{"compound": "ytterbium disilicide", "space_group": "I41/amd", "system": "(1 1 2) surface plane", "method": "r2SCAN+rVV10", "work function [eV]": 4.2}
{"compound": "Zr4Te3", "space_group": "C2/m", "system": "(10-1) surface", "method": "r2SCAN+rVV10", "work function [eV]": 3.6}
{"compound": "Pt2B2N", "space_group": "I4/mmm", "system": "(1 0 1) surface plane", "method": "DFT-PBE", "work function [eV]": 5.2}
{"compound": "hexagonal close-packed lead", "system": "(10-11) surface plane", "method": "DFT-r2SCAN", "work function [eV]": 4.0, "observed": "Pb (fcc, Fm-3m): work function 4.25 eV (photoelectric emission)"}
{"compound": "CaYSi2", "space_group": "Pmn21", "system": "(0 1 0) surface plane", "method": "DFT-r2SCAN", "work function [eV]": 2.2}
{"compound": "HfGeS", "space_group": "P4/nmm", "system": "(0 0 1) surface plane", "method": "DFT-r2SCAN", "work function [eV]": 4.6}
{"compound": "B19 TiPt", "space_group": "Pmma", "system": "(011) surface", "method": "r2SCAN+rVV10", "work function [eV]": 4.5}
{"compound": "BaIrSi", "space_group": "P4/nmm", "system": "(0 0 1) surface plane", "method": "DFT-PBE", "work function [eV]": 2.2}